crystal & symmetry & case & measured & functional & remark & result \\
\hline
bare alpha-Al$_{2}$O$_{3}$ (0001) & - & C atom (in C5H7O2; bonded to H and 2 C) of reacted acetylacetone (enol) (split into C5H7O2 (on Al) and H (on O)), at a coverage of 0.73/nm² & - & r2SCAN ΔSCF on r2SCAN+rVV10 geometries & other products may be lower & C 1s binding energy (referenced to the vacuum level of the adsorbate-free surface, calibrated to one measured line) 289.82 eV \\
Ru(0001) with 1 ML of H in fcc hollow sites & - & (cyclopentadienyl)tris(dimethylamido)hafnium adsorbed, lateral cell area: 1.01 nm² & - & r2SCAN+rVV10 & not checked against measurements; a lower, reacted state exists & molecular ΔE$_{ads}$ (negative for binding) -1.04 eV \\
wurtzite aluminum nitride & - & Si$_\text{i}$, atoms exchanged with reservoirs of the pure elements & - & HSE06 hybrid DFT & a lower state may be missing; the guest may have taken a host atom's site; not checked against measurements & energy of formation for net charge +4 with the electron chemical potential at the VBM -2.40 eV \\
hydroxylated (-111) surface of monoclinic ZrO$_{2}$, with 4.5 bridging OH groups per nm² & - & H2 adsorbed on a full inhibitor layer of butanethiol (bound by BuSH + OH* → C4H9S* + H2O; 3.0 per nm²), lateral cell area: 1.33 nm² & - & rev-vdW-DF2//r2SCAN+rVV10 & r2SCAN+rVV10 missed its lab check on layers' densities and losses; the reference surface relaxed to a lower form & molecular ΔE$_{ads}$ (negative for binding) -0.06 eV \\
cubic cobalt monosilicide (110) & P2$_{1}$3, No. 198 & outer planes as cut: Si/Si/CoSi/Co at depths of 0.0/0.4/1.0/1.6 Å & CoSi (P213): work function 4.87 eV (polycrystal) & optB88-vdW//rev-vdW-DF2 & not checked against measurements & workfunction 5.0 eV \\
3C polytype of SiC (F-43m) with aluminum substituting for 3.7% of the silicon at a dopant density of 1.8×10²¹ cm⁻³ & - & neutral dopants in a periodic supercell, undoped r2SCAN lattice parameters, without SOC & - & TASK on r2SCAN geometries & not checked against measurements & calculated energy gap of the pure host crystal 1.990 eV \\
Zr-alloyed polar Pca2₁ HfO$_{2}$ with Zr on 75% of cation sites & - & fully relaxed (zero stress), one Zr$_{24}$Hf$_{8}$O$_{64}$ SQS realization, single ferroelectric domain, Voigt axes 1 ∥ long lattice vector and 3 ∥ P counted from fluorite & - & r2SCAN meta-GGA & not checked against measurements & piezoelectric coefficient e$_{33}$ -1.43 C/m2; piezoelectric coefficient e$_{31}$ -1.91 C/m2; piezoelectric coefficient e$_{32}$ -1.77 C/m2; piezoelectric coefficient e$_{15}$ -0.30 C/m2; piezoelectric coefficient e$_{24}$ 0.71 C/m2 \\
monoclinic HfO2 & P21/c & F on O's site next to interstitial H, charge 0, at a 3-fold site of O, C1 symmetry, local vibrational mode: the 3rd highest of 3 & - & HSE06 at r2SCAN's lattice & - & harmonic frequency ω 1002 cm-1 \\
the gas-phase dissociative ionization e⁻ + SiFClI → SiFCl⁺ + I + 2 e⁻ & - & - & - & PBE0-D3(BJ)//ωB97X-D3(BJ) & not checked against measurements & 0 K thermochemical limit for the reaction 11.48 eV \\
reaction SiF* → F* + Si* on Ni/Si-terminated NiSi(010) (axes b < a < c) & - & - & - & rev-vdW-DF2 & - & F-Si bond length in the transition state (breaking bond) 1.75 Å; modulus of the imaginary harmonic frequency of the transition structure on a rigid slab 129 cm-1; net QTAIM charge on the adsorbate in the transition state -0.08 e; ZPE difference between transition state and initial state -0.02 eV \\
elementary step CH$_{2}$CH* → CH$_{2}$C* + H* on the Si-terminated (011) surface of IrSi (axes b < a < c) & - & - & - & rev-vdW-DF2 & this method missed its lab check & energy barrier for the surface reaction from the adsorbed initial state 1.34 eV \\
the fcc Rh(111) / 12.4 N atoms per nm² / fcc Rh(111) junction & - & listed from the bottom up, close-packed rows parallel, the two leads twinned & - & RPBE & the same calculation in r2SCAN missed its lab check; an idealized interface & work of separation at the weakest cut 0.98 J/m² \\